Calculated properties

| formula | system | functional | remark | quadrupole interaction constant C_Q of the ⁷¹Ga nucleus [MHz] |
|---|---|---|---|---|
| amorphous InGaZnO4 (cooled at 3 K/ps) | Ga atom (bonded to 4 O; 2.46 Å from the defect) at interstitial H (charge +1; as a hydroxyl; nearest metals Ga at 2.5 Å, Ga at 2.6 Å, In at 2.6 Å, In at 2.7 Å and In at 2.7 Å) | LAK on r²SCAN geometries | such values missed their lab check; a learned potential made the glass | 14.7 |